{"formula": "ramsdellite TiO2", "sg": "Pnma", "case": "Lu atom occupying a Ti lattice site, 1 out of 8", "xc": "r2SCAN", "net spin moment of the cell [μB]": 1, "largest spin moment on one atom [μB]": 0.663}
{"formula": "nickel vanadium oxide (Ni2V2O7)", "sg": "C2/m", "xc": "r2SCAN+rVV10", "largest spin moment on one atom [μB]": 1.655}
{"formula": "RuRh8 intermetallic", "sg": "I4/mmm", "case": "(100) slab, slab thickness = 16.0 Å", "xc": "MS0", "density of states within about 0.2 eV of the Fermi level [states/eV per atom]": 1.171}
{"formula": "scandium gallium indium nitride (ScGaIn2N4)", "sg": "Pm", "xc": "optB88-vdW", "energy of formation [eV per atom]": -0.6}
{"formula": "Pd6CuIn", "sg": "P4/mmm", "case": "Zn substituting for Pd (next to 2 Cu, 2 In and 8 Pd), 1 in 24", "xc": "HSE06", "density of states within about 0.4 eV of the Fermi level [states/eV per atom]": 0.511}
{"formula": "zirconium platinum silicide (Zr3Pt4Si4)", "sg": "Immm", "xc": "r2SCAN", "density of states within about 0.4 eV of the Fermi level [states/eV per atom]": 0.302}
{"formula": "CaRhAl5 intermetallic", "sg": "P4/mmm", "xc": "r2SCAN", "lattice constant a [Å]": 4.293, "lattice constant c [Å]": 6.879}
{"formula": "AlGeO3", "sg": "P-31m", "case": "(10-10) surface, 4.2 Å film", "xc": "PBEsol", "surface energy [J/m²]": 1.4}
{"formula": "Ti3Ir2Sn3 intermetallic", "sg": "P-62m", "case": "Zr atom occupying a Ti lattice site, 1 out of 9", "xc": "PBEsol", "density of states within about 0.4 eV of the Fermi level [states/eV per atom]": 0.714}
{"formula": "AuAsTe", "sg": "P-1", "xc": "PBEsol", "bulk modulus [GPa]": 47}
{"formula": "EuGa intermetallic", "sg": "C2/m", "case": "(001) slab, slab thickness = 15.7 Å", "xc": "HSE06", "net moment [μB per atom]": 3.6}
{"formula": "CoPt4Cu5 intermetallic", "sg": "P-1", "xc": "EAM (force field)", "bulk modulus [GPa]": 180}
{"formula": "Hf2Zr2S3O3", "sg": "Cm", "xc": "PBEsol", "energy of formation [eV per atom]": -2.3}
{"formula": "L21 TaNi2Al", "case": "(110) slab, slab thickness = 8.4 Å", "xc": "PBEsol", "calculated band gap [eV]": 0.0, "experiment": "bulk TaNi2Al (Heusler, Fm-3m): band gap = 0 eV (a metal, no gap)"}
{"formula": "LaPdCuZn intermetallic", "sg": "R3m", "case": "Al atom occupying a Zn lattice site, 1 out of 8", "xc": "PBEsol", "substitution energy [eV]": -0.4}
{"formula": "Nb2GaC", "sg": "R-3m", "xc": "PBEsol", "energy of formation [eV per atom]": -0.5}